{"compound": "NaCd₂InSe₃S", "space_group": "Cm, no. 8", "method": "r2SCAN meta-GGA", "remark": "without LO-TO splitting", "maximum zone-center phonon frequency (no LO-TO splitting) [cm-1]": 300}
{"compound": "Sr₂InO₃F", "space_group": "P4/nmm, no. 129", "method": "SevenNet-0 (machine-learned potential)", "remark": "without LO-TO splitting", "maximum zone-center phonon frequency (no LO-TO splitting) [cm-1]": 608}
{"compound": "Bi₂ScAlO₆", "space_group": "R3, no. 146", "system": "+1.5% equibiaxial strain in (0001)", "method": "r2SCAN+D3(BJ)", "remark": "without LO-TO splitting", "maximum zone-center phonon frequency (no LO-TO splitting) [cm-1]": 702}
{"compound": "CoB", "space_group": "Pnma", "system": "+3% shear strain between [001] and [010]", "method": "HSE06 hybrid DFT", "remark": "without LO-TO splitting", "maximum zone-center phonon frequency (no LO-TO splitting) [cm-1]": 737}
{"compound": "Ag₂HgSnS₂Se₂", "space_group": "Fmm2, no. 42", "method": "r2SCAN meta-GGA", "remark": "without LO-TO splitting", "maximum zone-center phonon frequency (no LO-TO splitting) [cm-1]": 315}
{"compound": "CuZr₂", "space_group": "C2/m, no. 12", "system": "2.5 GPa", "method": "r2SCAN meta-GGA", "remark": "without LO-TO splitting", "maximum zone-center phonon frequency (no LO-TO splitting) [cm-1]": 247}
{"compound": "Ga4AsPSb2", "space_group": "I-4", "method": "DFT-LDA", "remark": "without LO-TO splitting", "maximum zone-center phonon frequency (no LO-TO splitting) [cm-1]": 350}
{"compound": "Sr₂CN₂F₂", "space_group": "P-3m1, no. 164", "method": "optB88-vdW", "remark": "without LO-TO splitting", "maximum zone-center phonon frequency (no LO-TO splitting) [cm-1]": 2071}
{"compound": "Pd2Cu3In3", "space_group": "P-62m", "system": "on the lattice of Pd2Au3In3", "method": "r2SCAN meta-GGA", "remark": "without LO-TO splitting", "maximum zone-center phonon frequency (no LO-TO splitting) [cm-1]": 153}
{"compound": "CuHg₂InSe₄", "space_group": "I-4, no. 82", "system": "+1% (001) biaxial strain, out-of-plane dimension fixed", "method": "r2SCAN meta-GGA", "remark": "without LO-TO splitting", "maximum zone-center phonon frequency (no LO-TO splitting) [cm-1]": 202}
{"compound": "Mg₃STe₂", "space_group": "P-3m1, no. 164", "system": "+2% (10-10) biaxial strain, out-of-plane dimension fixed", "method": "DFT (PBEsol)", "remark": "without LO-TO splitting", "maximum zone-center phonon frequency (no LO-TO splitting) [cm-1]": 291}
{"compound": "Ag3Hg2In3Te8", "space_group": "P-4", "method": "r2SCAN meta-GGA", "remark": "without LO-TO splitting", "maximum zone-center phonon frequency (no LO-TO splitting) [cm-1]": 169}
{"compound": "Ca₂PF", "space_group": "Pmmn, no. 59", "system": "+3% (001) biaxial strain, out-of-plane dimension fixed", "method": "HSE06 hybrid DFT", "remark": "without LO-TO splitting", "maximum zone-center phonon frequency (no LO-TO splitting) [cm-1]": 317}
{"compound": "Mo2C", "space_group": "P-3m1", "method": "DFT (PBEsol)", "remark": "without LO-TO splitting", "maximum zone-center phonon frequency (no LO-TO splitting) [cm-1]": 624}
{"compound": "TaWMo4", "space_group": "Cmmm", "system": "-3% biaxial strain in the (010) plane, other dimensions held", "method": "DFT (PBEsol)", "remark": "without LO-TO splitting", "maximum zone-center phonon frequency (no LO-TO splitting) [cm-1]": 305}
{"compound": "Al₂GeTe", "space_group": "I-42d, no. 122", "method": "PET-OMAD-S (machine-learned potential)", "remark": "without LO-TO splitting", "maximum zone-center phonon frequency (no LO-TO splitting) [cm-1]": 383}
{"compound": "ZrPtPdZn", "space_group": "Imm2, no. 44", "system": "constrained to the ZrPtNiZn lattice", "method": "HSE06 hybrid DFT", "remark": "without LO-TO splitting", "maximum zone-center phonon frequency (no LO-TO splitting) [cm-1]": 215}
{"compound": "Ga₇NAs₆", "space_group": "R3, no. 146", "method": "PET-OMat-S (machine-learned potential)", "remark": "without LO-TO splitting", "maximum zone-center phonon frequency (no LO-TO splitting) [cm-1]": 477}
{"compound": "2-manganese tetraphosphide", "space_group": "P-1, no. 2", "system": "+2% equibiaxial strain in (010)", "method": "HSE06 hybrid DFT", "remark": "without LO-TO splitting", "maximum zone-center phonon frequency (no LO-TO splitting) [cm-1]": 522}
{"compound": "BaAg₂Sn₂", "space_group": "I4/mmm, no. 139", "method": "HISS", "remark": "without LO-TO splitting", "maximum zone-center phonon frequency (no LO-TO splitting) [cm-1]": 163}
{"compound": "ZrTiVSi₆", "space_group": "Cm, no. 8", "method": "DFT (PBEsol)", "remark": "without LO-TO splitting", "maximum zone-center phonon frequency (no LO-TO splitting) [cm-1]": 362}
{"compound": "ZnN2F2", "space_group": "C2/m", "system": "at 2 GPa", "method": "rVV10", "remark": "without LO-TO splitting", "maximum zone-center phonon frequency (no LO-TO splitting) [cm-1]": 2325}
{"compound": "Cd₃SnSeTe₃", "space_group": "R3m, no. 160", "method": "PET-OMAD-S (machine-learned potential)", "remark": "without LO-TO splitting", "maximum zone-center phonon frequency (no LO-TO splitting) [cm-1]": 163}
{"compound": "MgHfAg4", "space_group": "Cmmm", "system": "at 6 GPa", "method": "HSE06 hybrid DFT", "remark": "without LO-TO splitting", "maximum zone-center phonon frequency (no LO-TO splitting) [cm-1]": 249}